Calculated properties

| compound | space group | case | theory | remark | result |
|---|---|---|---|---|---|
| AlAs2Ga | P3m1 | +3.6% biaxial strain parallel to (0001) | GFN1-xTB (tight binding) | - | strain energy per atom 21.73 meV/atom; mean in-plane stress (negative in compression) 3.903 GPa |
| Ge5Si3 | Cm | +1% biaxial strain in the (001) plane | DFT (LDA) | - | strain energy per atom 2.187 meV/atom; mean in-plane stress (negative in compression) 1.625 GPa |
| Cd4SSeTe2 | P3m1 | +0.75% biaxial strain parallel to (0001) | WC | - | strain energy per atom 0.232 meV/atom; mean in-plane stress (negative in compression) 0.534 GPa |
| Tl3NbS2Se2 | Fmm2 | -1.2% biaxial strain in the (001) plane | DFT-PBEsol | - | strain energy per atom 1.640 meV/atom; mean in-plane stress (negative in compression) -0.696 GPa |
| SnSb2Te4 | - | sheet, -1.5% biaxial strain in its plane | DFT-PBEsol | - | strain energy per atom 3.537 meV/atom; mean in-plane stress (σ_xx + σ_yy)/2 (negative in compression) -1.683 N/m |
| AsClO4Y4 | P2/m | uniaxially strained by +1% along [010], zero transverse strain | DFT-PBE | - | strain energy per atom 0.834 meV/atom; uniaxial stress σ (positive in tension) 1.669 GPa |
| TaWN2 | Pmm2 | -3% biaxial strain in the (100) plane | PET-OMat-S (machine-learned potential) | - | strain energy per atom 41.64 meV/atom; mean in-plane stress (negative in compression) -21.67 GPa |
| O5TiW | Pmn2_1 | +0.5% biaxial strain parallel to (001) | DFT-PBEsol | - | strain energy per atom 0.465 meV/atom; mean in-plane stress (negative in compression) 1.416 GPa |
| ReSTe | F-43m | +1.5% biaxial strain in the (001) plane, other dimensions held | DFT-PBE | - | strain energy per atom 4.800 meV/atom; mean in-plane stress (negative in compression) 2.294 GPa |
| CdHgZn2Te4 | I-4 | +2.25% uniaxial strain along [110], other dimensions held | PET-OMat-S (machine-learned potential) | - | strain energy per atom 3.414 meV/atom; uniaxial stress σ (positive in tension) 1.442 GPa |
| tungstia (WO3) | Pm-3m | -2% biaxial strain parallel to (001) | PET-OMAD-S (machine-learned potential) | - | strain energy per atom 24.10 meV/atom; mean in-plane stress (negative in compression) -14.77 GPa |
| Sn2SiGe3 | P3m1 | +0.75% biaxial strain in the (0001) plane | GFN1-xTB (tight binding) | - | strain energy per atom 1.079 meV/atom; mean in-plane stress (negative in compression) 0.866 GPa |
| GeSi | Pmma | -2% biaxial strain parallel to (010) | AM05 | - | strain energy per atom 9.956 meV/atom; mean in-plane stress (negative in compression) -3.755 GPa |
| Al3GaO6 | R-3 | uniaxially strained by -1.5% along [0001] | DFT-PBEsol | - | strain energy per atom 2.100 meV/atom; uniaxial stress σ (positive in tension) -4.401 GPa |
| CdO6Si2Sn | C2/c | +2.4% biaxial strain parallel to (001) | SevenNet-l3i5 (machine-learned potential) | - | strain energy per atom 6.474 meV/atom; mean in-plane stress (negative in compression) 3.015 GPa |
| AsGa4In2P5 | Cm | uniaxially strained by -3.6% along [100], zero transverse strain | PET-OMAD-S+D3(BJ) (machine-learned potential) | - | strain energy per atom 11.73 meV/atom; uniaxial stress σ (positive in tension) -4.895 GPa |
| MoS4W | P-6m2 | +2.25% biaxial strain parallel to (0001) | r2SCAN+rVV10 | - | strain energy per atom 16.29 meV/atom; mean in-plane stress (negative in compression) 6.277 GPa |
| CoCu2Ni2 | R3m | +1.5% biaxial strain parallel to (0001) | EAM (force field) | - | strain energy per atom 4.733 meV/atom; mean in-plane stress (negative in compression) 4.263 GPa |
| N2ScY | P3m1 | +2% biaxial strain parallel to (0001) | PET-MAD-S 1.6 (machine-learned potential) | - | strain energy per atom 11.91 meV/atom; mean in-plane stress (negative in compression) 7.114 GPa |
| B31 nickel monosilicide | - | -1% biaxial strain parallel to (001) | DFT (LDA) | doubtful | strain energy per atom 2.580 meV/atom |
| CdSb | Pbca | +1.5% biaxial strain in the (001) plane, other dimensions held | PET-OMAD-S (machine-learned potential) | - | strain energy per atom 4.199 meV/atom; mean in-plane stress (negative in compression) 1.524 GPa |
| CoNiB | Ima2 | -1.5% biaxial strain in the (001) plane, other dimensions held | DFT-PBE | doubtful | strain energy per atom 7.073 meV/atom |
| As2Ga3InSb2 | P3m1 | +1.6% biaxial strain parallel to (0001) | DFT-PBE | - | strain energy per atom 4.640 meV/atom; mean in-plane stress (negative in compression) 1.589 GPa |
| O2-lithium cobalt dioxide | - | -1.5% biaxial strain parallel to (0001) | MACE-MPA-0 (machine-learned potential) | - | strain energy per atom 5.011 meV/atom; mean in-plane stress (negative in compression) -6.388 GPa |